{"compound": "MoSi2", "space_group": "I4/mmm", "system": "Zn on Si's site, rich limits set by the pure elements or spontaneous vacancies, ignoring other compounds", "method": "RPBE on r²SCAN geometries", "remark": "not checked against measurements; may not be converged with the cell's size", "solution energy of Zn under Mo-rich conditions, relative to bulk Zn [eV]": 0.25, "solution energy of Zn under Si-rich conditions, relative to bulk Zn [eV]": 0.94}
{"compound": "MoN", "space_group": "Pnma", "system": "Si on Mo's site", "method": "optB86b-vdW on r²SCAN geometries", "remark": "not checked against measurements; the perfect host can distort, which makes this less sure; may not be converged with the cell's size", "dissolution energy of Si with elemental bulk Si and Mo as reference states [eV]": 1.77}
{"compound": "ZrC", "space_group": "Fm-3m", "system": "Cu on C's site", "method": "optB86b-vdW on r²SCAN geometries", "remark": "not checked against measurements", "E_sol(Cu), μ_Cu = E_bulk(Cu), μ_C = E(diamond) [eV]": 2.89}
{"compound": "Ta₂C", "space_group": "P3̄m1", "system": "Ag_Ta defect, chemical-potential range limited by precipitation of the pure elements or by vacancies forming spontaneously, without other compounds as competing phases", "method": "DFT-r2SCAN", "remark": "not checked against measurements", "solution energy of Ag under Ta-rich conditions, relative to bulk Ag [eV]": 4.03, "solution energy of Ag under C-rich conditions, relative to bulk Ag [eV]": 2.93}
{"compound": "MoC", "space_group": "P-6m2", "system": "interstitial Ru", "method": "DFT-r2SCAN", "remark": "not checked against measurements", "heat of solution of Ru from bulk ruthenium [eV]": 9.06}
{"compound": "amorphous GeO₂ with one added Li atom", "system": "total charge +1, E_F halfway between the band edges, sample mean over cells with the metal at each cell's lowest-energy site", "method": "r²SCAN+rVV10 on r²SCAN geometries", "remark": "not checked against measurements; a learned potential made the glass", "heat of solution relative to bulk Li [eV]": -3.52, "solution energy referenced to the isolated Li atom [eV]": -5.14}
{"compound": "amorphous Si₂N₂O with one added Li atom", "system": "q = 0, ensemble mean over amorphous models, lowest-energy site in each", "method": "DD-PBE0 on r²SCAN geometries", "remark": "not checked against measurements; a learned potential made the glass; the guest binds to a flaw of the glass in some cells; charge or spin leaves the guest in some cells", "solution energy referenced to the isolated Li atom [eV]": -2.32}
{"compound": "amorphous SiO2", "system": "one CO molecule, at one cell's lowest site, centred 3.2 Å from the nearest atom of the undisturbed glass, closest contact C to O 3.10 Å", "method": "PBE0-D3(BJ) on r²SCAN+rVV10 geometries", "remark": "not checked against measurements; a learned potential made the glass", "E_sol (vs. free gas, < 0 if bound) [eV]": -0.38}
{"compound": "IrAl", "space_group": "Pm3̄m", "system": "Fᵢ defect, lowest-energy site, F coordinated by 2 Al and 2 Ir, F from HF with H₂ as by-product", "method": "r²SCAN+rVV10 on rescaled r²SCAN geometries", "remark": "not checked against measurements; the real crystal is probably full of vacancies, unlike this ideal one", "energy of solution ΔE_sol (ZPE not included) [eV]": 4.75, "impurity solution energy after r2SCAN zero-point correction [eV]": 4.70}
{"compound": "CuAl₂", "space_group": "I4/mcm", "system": "Zn_Al defect", "method": "optB86b-vdW on r²SCAN geometries", "remark": "not checked against measurements", "dissolution energy of Zn with elemental bulk Zn and Al as reference states [eV]": 0.35}
{"compound": "CoAl", "space_group": "Pm-3m", "system": "Cl trapped at a vacancy of Co, Cl next to 8 Al and 5 Co, including the vacancy's formation, Cl taken from HCl with release of H2, removed Co referred to the pure element", "method": "RPBE on rescaled r²SCAN geometries", "remark": "not checked against measurements; run without spin, though r2SCAN would give the crystal moments", "energy of solution ΔE_sol (ZPE not included) [eV]": 5.38, "impurity solution energy after r2SCAN zero-point correction [eV]": 5.37}
{"compound": "TaN", "space_group": "P6̄m2", "system": "Niᵢ defect", "method": "DFT-r2SCAN", "remark": "not checked against measurements", "heat of solution of Ni from bulk nickel [eV]": 6.62}